Computed values

Q: What does r2SCANh give for ordered Mg0.5Hg1.5OS in C2 (remark: doubtful: it includes the strain energy of another functional's geometry)?
A: The mixing enthalpy with respect to I-42d Hg2OS and I-42d Mg2OS is -9.091 meV atom⁻¹.